Compound	Space group	Case	Theory	Remark	r_min(Ru–P), charge state q = -1 [Å]	Δr(Ru) from the lattice site, q = -1 [Å]	r_min(Ru–P), charge state q = -2 [Å]	Δr(Ru) from the lattice site, q = -2 [Å]
AlInP2	No. 115	Ru_{Al} defect	r2SCAN	this charge state isn't settled	2.33	0.00	2.33	0.01